SiCl₄ on amorphous SiO₂ with 4.1 Si-CH₃ groups/nm², coverage 0.69 per nm², intact / CCSD(T)-corrected RPA+rSE//r2SCAN+rVV10 (remark: not checked against measurements; one small patch, and a learned potential made the glass; at best metastable, as a reacted form is lower in r2SCAN+rVV10) / adsorption energy, negative when adsorption is favourable: -0.39 eV
ZrCp(NMe2)3 adsorbed on amorphous Al2O3 with 7.2 OH per nm², coverage 0.45 per nm², intact / r2SCAN+rVV10 (remark: not checked against measurements; one small patch, and a learned potential made the glass; the surface is metastable, as it has a lower form; at best metastable, as a reacted form is lower in r2SCAN+rVV10; a bond of the surface opens) / adsorption energy, negative when adsorption is favourable: -1.61 eV
EtSH adsorbed on amorphous HfO2 with 6.7 F per nm², coverage 0.84 per nm², intact / RPA@PBEsol//r2SCAN+rVV10 (remark: not checked against measurements; one small patch, and a learned potential made the glass; the surface is metastable, as it has a lower form) / adsorption energy, negative when adsorption is favourable: -1.04 eV
atomic O adsorbed on β-Si3N4(0001) with 6.0 NH2 and 6.0 NH per nm², coverage 0.67 per nm² / RPA@PBEsol//r2SCAN+rVV10 (remark: not checked against measurements; at best metastable, as a reacted form is lower in r2SCAN+rVV10) / adsorption energy, negative when adsorption is favourable: -1.89 eV
CO(ads) on N-precovered Mo(321) with an N areal density of 10.8 × 10^14 cm⁻², 1.11 nm² cell / optB88-vdW//rev-vdW-DF2 (remark: the same calculation in rev-vdW-DF2 missed its lab check on clean surfaces; the surface itself rearranges; the layer rearranges into a lower form than its reference; the search may have missed a lower arrangement of the layer) / surface binding energy of the adsorbate, E_b (negative if bound): -1.65 eV / change in adsorption energy relative to the clean surface (positive = weaker binding): 0.47 eV
MeOH adsorbed on Si(100)-(2×1), with one Cl on each dimer atom, coverage 0.85 per nm², intact / r2SCAN+rVV10 (remark: not checked against measurements) / adsorption energy, negative when adsorption is favourable: -0.23 eV
SiMe2Cl2 adsorbed on Ru(0001), with a quarter layer of O in hcp hollows (2×2), coverage 0.99 per nm², intact / r2SCAN+rVV10 (remark: not checked against measurements; at best metastable, as a reacted form is lower in r2SCAN+rVV10) / adsorption energy, negative when adsorption is favourable: -0.96 eV